Within rev-vdW-DF2, a neutral V interstitial in WVS4 (P-6m2) (24-atom cell) (remark: doubtful: the cells may differ in a second way, such as a distortion that only some of them made, so their differences needn't come from the stated change) is found to have a density of states N(E) averaged over approximately EF ± 0.4 eV of 0.359 states/eV per atom. A neutral nitrogen vacancy defect (site 1 of 2) in β-Nb2N (27 atoms/cell) was studied in PBEsol, where its density of states N(E) averaged over approximately EF ± 0.4 eV equals 0.517 states/eV per atom. Within r²SCAN, platinum-site zinc in Al2PtCo (P4/mmm) (1 out of 8) is found to have a density of states N(E) averaged over approximately EF ± 0.4 eV of 0.260 states/eV per atom, a spin polarization near EF of 21.51 %, a net spin magnetisation per cell of 7.034 μ_B and a maximum local spin moment of 1.073 μ_B. A neutral titanium vacancy defect in NiTiSi2 (Pmmn) (32 atoms/cell) was studied in PBE, where its density of states N(E) averaged over approximately EF ± 0.4 eV equals 0.467 states/eV per atom.